When [Si(C2O4)(OH)4]2− in water (octahedral, singlet, ligand bound by 2 carboxyl O; ligand, in any protonation state: oxalate) is calculated with B3LYP-D4/C-PCM with 12 explicit outer waters, the average Si–O bond distance for coordinated carboxy groups is 1.920 Å, the d_avg(Si–OH) is 1.745 Å, the number of solute–H···OH₂ hydrogen bonds to the outer waters is 2 and the no. of H-bonds accepted from outer H₂O is 9.